Computed values

formula	space group	theory	remark	directional harmonic mean hole mass ⟨1/mh*⟩⁻¹ [m_e]
RuTl3	P4_2/mnm	r2SCAN	doubtful: the gap is so narrow that the bands may be inverted	0.155
In2Ga2SSe3	R3m	revPBE+D3(BJ)	-	0.186